First-principles data

Pt₇Cu (space group Fm3̄m), Au_Pt (next to 12 Pt), 1 in 28 by r²SCAN+rVV10 => substitution energy E_sub 0.54 eV
CsBeCuS₂ (space group Cmme), Mg_Be, 1 in 8 by r2SCAN => substitution energy E_sub -0.80 eV
ZrSe₂ (space group P4/nmm), As_Se (8-fold site), 1 in 16 by LDA (remark: doubtful: it includes the strain energy of another functional's geometry) => substitution energy E_sub 0.87 eV
La₂Zr₂O₇ pyrochlore, Si_O (next to 4 La), 1 in 28 by r2SCAN => substitution energy E_sub 11.53 eV
kesterite-type Ag₂ZnGeSe₄, As_Se, 1 in 16 by PET-OMat-S (machine-learned potential) => substitution energy E_sub 1.14 eV
PbO₂ (space group Pnma), Na_Pb, 1 in 8 by r2SCAN => substitution energy E_sub 4.59 eV
PuZn₂ (space group Fd3̄m), W_Pu, 1 in 8 by PBEsol (remark: doubtful) => substitution energy E_sub 2.64 eV
Y₂BiO₂ (space group I4/mmm), Pd_Bi, 1 in 5 by r²SCAN+SOC (remark: doubtful: it includes the strain energy of another functional's geometry) => substitution energy E_sub 1.05 eV